Computed values

Calculations on the reaction [C4H10O2Si]H* + MoCl5 → [C4H10O2Si]MoCl4* + HCl at a full inhibitor layer of butyltrihydroxysilane (bound by Si(nBu)(OH)3 + H* → SiC4H11O2* + H2O; 2.8 per nm²), less one molecule per cell, on amorphous SiO2 with 4.1 OH per 100 Å² of surface (1.45 nm² cell, gas at 10 Pa) with transition-state theory on rev-vdW-DF2//r²SCAN+rVV10 (remark: not checked against measurements; an unconfirmed saddle; one patch of a glass that a learned potential made; the slab has a lower form; with estimated vibrations) yield a Arrhenius activation energy of the reaction from the adsorbed state (400 °C) of 1.09 eV, a log10 of the rate constant of the reaction from the adsorbed state in s⁻¹ (400 °C) of 6.4 and a log10 of the reaction probability per collision (400 °C) of -3.4.
With GGA-PBEsol, we obtain for the band of the N-H stretch of weakly hydrogen-bonded NH bonded to three Al (one mode per cell) at the reacting site before the step N-H* + MoO2Cl2 → N-MoO2Cl* + HCl on AlN(10-10), with one NH2 on each top Al and one H on each top N (0.9 nm² cell) a harmonic wavenumber of 3141 cm-1.
With ωB97M-V/SMD//B3LYP-D4, we obtain for the oxidation of the Si–H bond in the silicon cluster model Si(SiH3)3–H by aqueous H2SO5 (3 further explicit waters, etchant at 1 mol/L, its parts already together, one-step oxidation) (remark: this method missed its lab check; B3LYP-D4 and ωB97M-V disagree, so the saddle may be misplaced; probably too high, as this functional overestimates saddles with a long O-O bond) a gas-phase electronic part of the Gibbs energy barrier at 25 °C of 95.5 kJ/mol, a continuum solvation part of the Gibbs energy barrier at 25 °C of 0.2 kJ/mol, a zero-point part of the Gibbs energy barrier at 25 °C of -5.4 kJ/mol, a thermal enthalpy part of the Gibbs energy barrier at 25 °C of 3.4 kJ/mol and an entropic (-TΔS) part of the Gibbs energy barrier at 25 °C of 45.7 kJ/mol.
Calculations on the gas-phase reaction MnBr → Mn + Br with CCSD(T)//PBE0-D3(BJ) yield a bond dissociation enthalpy at 298 K of 279.3 kJ/mol.
With r²SCAN, we obtain for Sn at the Σ11 (113)[1-10] symmetric tilt grain boundary of fcc Rh (one solute atom per 0.84 nm²) (remark: this method missed its lab check) a segregation energy from a substitutional site in bulk Rh (negative if bound) (most stable site) of -0.29 eV.
With HSE06 ΔSCF on r²SCAN+rVV10 geometries, we obtain for an F atom (bonded to 2 Al of the surface) of reacted XeF2 (split into Xe (with no bond to the surface) and 2 × F (on Al)) on am-Al2O3 with a surface F concentration of 7.2 at./nm² (coverage 0.90 per nm²) (remark: not checked against measurements; one small patch, and a learned potential made the glass; the surface is metastable, as it has a lower form; other products may be lower) a core-level F 1s binding-energy shift (relative to F bonded to Xe in gaseous XeF2) of 3.68 eV.
With B2GP-PLYP-D3(BJ)//ωB97X-D3(BJ), we obtain for the gas-phase dissociative ionization e⁻ + YH(OMe)2 → YH(OMe) + OCH3⁺ (rearranged) + 2 e⁻ (remark: not checked against measurements) a thermochemical threshold energy at 0 K of 12.14 eV.
With transition-state theory on rev-vdW-DF2//r²SCAN+rVV10, we obtain for the reaction Si2H6(g) + H* → Si2H5* + H2(g) (exchange with a surface group; the molecule's Si atom gives one of its own H atoms to the leaving group, and takes the surface's) at a surface Si atom at a step's edge on H-passivated Si(001)-(2×1) with nonrebonded SB step edges (4.73 nm² cell) (remark: not checked against measurements) a log10 of the rate of crossing the barrier in s⁻¹ (from the gas at 1 Torr, per free site, 400 °C) of -8.9, a log10 of the rate of crossing the barrier in s⁻¹ (from the gas at 1 Torr, per free site, 600 °C) of -5.9, a log10 of the rate of crossing the barrier in s⁻¹ (from the gas at 1 Torr, per free site, 800 °C) of -3.9, a log10 of the rate of crossing the barrier in s⁻¹ (from the gas at 1 Torr, per free site, 1000 °C) of -2.6, a log10 of the rate constant of crossing the barrier in s⁻¹ (from the adsorbed state, 400 °C) of -0.9 and a log10 of the rate constant of crossing the barrier in s⁻¹ (from the adsorbed state, 600 °C) of 2.5.
Calculations on SiHCl2(ads) → SiHCl(ads) + Cl(ads) on Si-terminated CoSi2(111) with harmonic transition-state theory on optB88-vdW//rev-vdW-DF2 (remark: the same calculation in rev-vdW-DF2 missed its lab check on barriers) yield a log10 of the forward rate constant in s⁻¹ (200 °C) of 10.0, a log10 of the forward rate constant in s⁻¹ (300 °C) of 10.5, a log10 of the forward rate constant in s⁻¹ (400 °C) of 10.8 and a log10 of the backward rate constant in s⁻¹ (300 °C, per site at unit coverages) of 10.9.
Calculations on S at the Σ17 (530)[001] symmetric tilt boundary in bcc Mo (one solute atom per 0.87 nm²) with r²SCAN (remark: only its sign was checked against measurements) yield a Rice-Wang change in the work of separation per solute atom (negative if embrittling) (solute at its most stable site on either fracture surface) of -2.32 eV and a change in the work of separation per area (solute at its most stable site on either fracture surface) of -0.43 J/m².
Calculations on the gas-phase oxidative addition Ir(C2H4)Cp + SiH2Cl2 → Ir(SiH2Cl)(C2H4)CpCl with r²SCAN-D4//ωB97X-D3(BJ) (remark: the same calculation in ωB97M-V missed its lab check on transition metals' reaction enthalpies) yield a reaction enthalpy at 298 K of -176.1 kJ/mol.
Calculations on the electron-induced heterolytic cleavage RhS2 → RhS⁺ + S⁻ in the gas phase with B2GP-PLYP-D3(BJ)//ωB97X-D3(BJ) (remark: not checked against measurements; a ground state's spin is unsure; a species has a lower, rearranged form) yield a thermochemical threshold energy at 0 K of 9.94 eV.